First-principles data

With HSE, we obtain for Cu4Si [I4/m, no. 87] (ε_[001] = +2.25%, uniaxial) a volume per atom of 12.1 Å3/atom.
With vdW-DF2, we obtain for La4CuIn3 [Pmm2, no. 25] a volume per atom of 33.6 Å3/atom.